Q: What does PBEsol give for a neutral H interstitial in SnS2 (space group I-42d) (30-atom cell, Sn-rich) (remark: doubtful: it includes the strain energy of another functional's geometry)?
A: The formation energy is 0.74 eV.

Task: estimate the GLLB-SC result for HfSnO4 (space group Cmmm).
Answer: theoretical smallest direct gap 4.561 eV

Q: What does r2SCAN give for an O_N center (site 2 of 6) in indium gallium aluminum nitride In3GaAl2N6 (space group P1, #1) (sublattice concentration 1/12)?
A: The substitution energy is -1.86 eV.

Task: estimate the r2SCAN+rVV10 result for a neutral Co vacancy (site 1 of 2) in TiMoCo6 (space group P-6m2) (24-atom cell) (remark: doubtful).
Answer: density of states within about 0.4 eV of the Fermi level 0.885 states/eV per atom, spin polarisation near the Fermi level -38.67 %, net spin moment of the cell 10.45 μB and largest spin moment on one atom 1.226 μB